DFT results

With r²SCAN+rVV10, we obtain for a freestanding Hf$_{0.5}$Zr$_{0.5}$O$_{2}$ membrane with (100) faces and 6 cation layers, derived from the centrosymmetric Pbcn polymorph (indexing cell 4.9 × 5.7 × 5.2 Å, alternate-plane Hf/Zr order, substitution per face: 1 NH for O per 30 Å²) (remark: not checked against measurements; it may have no barrier to the lower form; sensitive to the arrangement of H; only metastable; the k-mesh can miss a band edge) an ionisation energy (mean of both faces) of 6.14 eV, an electron affinity (mean of both faces) of 2.24 eV and a calculated band gap (counting any surface states) of 3.91 eV.
With HSE06 on r²SCAN+rVV10 geometries, we obtain for a freestanding ZrO$_{2}$ membrane with (100) faces and 6 cation layers, derived from the centrosymmetric Pbcn polymorph (hkl in the 5.0 × 5.6 × 5.2 Å cell setting, NH-for-O substitution at 1 per 29 Å² on each face) (remark: not checked against measurements; the Pbcn crystal isn't quite a minimum; it may have no barrier to the lower form; sensitive to the arrangement of H; only metastable; the k-mesh can miss a band edge) an ionisation energy (mean of both faces) of 6.55 eV, an electron affinity (mean of both faces) of 2.01 eV and a calculated band gap (counting any surface states) of 4.55 eV.